Computed values

the reaction SiHOC(CH3)(CHC(CH3)(O))* → acac* + SiH* on Rh(211), acac: acetylacetonate by harmonic transition-state theory on RPBE//rev-vdW-DF2 (remark: a bond is so stretched that an adsorbate may be little more than its pieces) → log10 of the forward rate constant in s⁻¹ (200 °C) 11.8, log10 of the forward rate constant in s⁻¹ (300 °C) 12.0, log10 of the forward rate constant in s⁻¹ (400 °C) 12.1
surface reaction MoOCl3(ads) + Si(CH3)3(ads) → MoOCl2(ads) + SiCl(CH3)3(ads) on Mo(110) by harmonic transition-state theory on optB88-vdW//rev-vdW-DF2 (remark: the same calculation in rev-vdW-DF2 missed its lab check on barriers; only an estimate, as no saddle converged) → log10 of the forward rate constant in s⁻¹ (200 °C, per site at unit coverages) -7.6, log10 of the forward rate constant in s⁻¹ (300 °C, per site at unit coverages) -4.1, log10 of the forward rate constant in s⁻¹ (400 °C, per site at unit coverages) -1.7, log10 of the backward rate constant in s⁻¹ (300 °C, per site at unit coverages) 3.8
the reaction Ru(cymene)(chd)* + O* → Ru(chd)* + cyclo[C(CH(CH3)2)CH(O)CHC(CH3)CHCH]* on Ru(0001), chd: 1,3-cyclohexadiene, cymene: p-cymene by harmonic transition-state theory on rev-vdW-DF2 (remark: this method missed its lab check on barriers; only an estimate, as no saddle converged) → log10 of the forward rate constant in s⁻¹ (200 °C, per site at unit coverages) -4.4, log10 of the forward rate constant in s⁻¹ (300 °C, per site at unit coverages) -1.5, log10 of the forward rate constant in s⁻¹ (400 °C, per site at unit coverages) 0.6, log10 of the backward rate constant in s⁻¹ (300 °C, per site at unit coverages) -11.3
the reaction CO* → C* + O* on Si-terminated hexagonal MoSi2(10-11) by harmonic transition-state theory on rev-vdW-DF2 (remark: this method missed its lab check on barriers) → log10 of the forward rate constant in s⁻¹ (200 °C) 0.6, log10 of the forward rate constant in s⁻¹ (300 °C) 2.5, log10 of the forward rate constant in s⁻¹ (400 °C) 3.9, log10 of the backward rate constant in s⁻¹ (300 °C, per site at unit coverages) -3.5, log10 of the reaction probability per collision from the gas (300 °C) -1.7
reaction SiH3SiH2* → SiH3* + SiH2* on Ni-terminated δ-Ni2Si(100) (axes b < a < c) by harmonic transition-state theory on optB88-vdW//rev-vdW-DF2 (remark: the same calculation in rev-vdW-DF2 missed its lab check on barriers; a bond is so stretched that an adsorbate may be little more than its pieces; the barrier may be too low, as DFT didn't follow the whole path) → log10 of the forward rate constant in s⁻¹ (200 °C) 8.8, log10 of the forward rate constant in s⁻¹ (300 °C) 9.4, log10 of the forward rate constant in s⁻¹ (400 °C) 9.9
splitting of surface-bound MoF4 into surface-bound MoF3 and one fluorine adatom on the (001) face of beta-Mo2N terminated by molybdenum and nitrogen by harmonic transition-state theory on r²SCAN+rVV10//rev-vdW-DF2 (remark: the same calculation in rev-vdW-DF2 missed its lab check on barriers; may include the slab's own magnetism) → log10 of the forward rate constant in s⁻¹ (200 °C) 1.4, log10 of the forward rate constant in s⁻¹ (300 °C) 3.4, log10 of the forward rate constant in s⁻¹ (400 °C) 4.9
reaction Ir(hfac)* + O* → Ir(CF3C(O)CC(CF3)O)* + OH* on Ir(211), hfac: hexafluoroacetylacetonate by harmonic transition-state theory on rev-vdW-DF2 (remark: this method missed its lab check on barriers) → log10 of the forward rate constant in s⁻¹ (200 °C, per site at unit coverages) 0.3, log10 of the forward rate constant in s⁻¹ (300 °C, per site at unit coverages) 2.6, log10 of the forward rate constant in s⁻¹ (400 °C, per site at unit coverages) 4.2, log10 of the backward rate constant in s⁻¹ (300 °C, per site at unit coverages) 2.6
reaction Si3H8* → SiH3SiH2* + SiH3* on Si-terminated C54-TiSi2(111) precovered with 10.3 Cl per nm², in-plane cell area 1.36 nm² by harmonic transition-state theory on optB88-vdW//rev-vdW-DF2 (remark: the same calculation in rev-vdW-DF2 missed its lab check on clean surfaces' barriers; the surface itself rearranges; the layer rearranges into a lower form than its reference; an adsorbed state may be short-lived; it may split as it lands; the layer has a lower arrangement that the search missed; the saddle has no imaginary mode on a rigid slab; counts from the reactant's rearranged layer; the top may be too high, as its layer is in a higher form than the reactant's; may include a further rebuilding of the surface) → log10 of the forward rate constant in s⁻¹ (200 °C) -15.0, log10 of the forward rate constant in s⁻¹ (300 °C) -10.6, log10 of the forward rate constant in s⁻¹ (400 °C) -7.5
bond scission of adsorbed CH3NH that gives CH3* and NH* on the Al-terminated (110) surface of Al3Ti by harmonic transition-state theory on r²SCAN+rVV10//rev-vdW-DF2 (remark: the same calculation in rev-vdW-DF2 missed its lab check on barriers) → log10 of the forward rate constant in s⁻¹ (200 °C) -5.1, log10 of the forward rate constant in s⁻¹ (300 °C) -1.8, log10 of the forward rate constant in s⁻¹ (400 °C) 0.5, log10 of the backward rate constant in s⁻¹ (300 °C, per site at unit coverages) -7.3
the reaction CH3C(CH)NCCHN* → CH3C(C)NCCHN* + H* on Al/Co-terminated CoAl(110) by harmonic transition-state theory on RPBE//rev-vdW-DF2 → log10 of the forward rate constant in s⁻¹ (200 °C) 13.0, log10 of the forward rate constant in s⁻¹ (300 °C) 13.1, log10 of the forward rate constant in s⁻¹ (400 °C) 13.1, log10 of the backward rate constant in s⁻¹ (300 °C, per site at unit coverages) 7.2
reaction NbCl5* + H* → NbCl4* + HCl* on Si-terminated NbSi2(10-12) by harmonic transition-state theory on r²SCAN+rVV10//rev-vdW-DF2 (remark: the same calculation in rev-vdW-DF2 missed its lab check on barriers; a lower path, on which other bonds change too, may exist) → log10 of the forward rate constant in s⁻¹ (200 °C, per site at unit coverages) -10.0, log10 of the forward rate constant in s⁻¹ (300 °C, per site at unit coverages) -5.9, log10 of the forward rate constant in s⁻¹ (400 °C, per site at unit coverages) -2.9, log10 of the backward rate constant in s⁻¹ (300 °C, per site at unit coverages) 1.6
CH3C(O)NCH* → CH3C(O)NC* + H* on Co(0001) by harmonic transition-state theory on RPBE//rev-vdW-DF2 → log10 of the forward rate constant in s⁻¹ (200 °C) 11.6, log10 of the forward rate constant in s⁻¹ (300 °C) 12.0, log10 of the forward rate constant in s⁻¹ (400 °C) 12.2, log10 of the backward rate constant in s⁻¹ (300 °C, per site at unit coverages) 6.7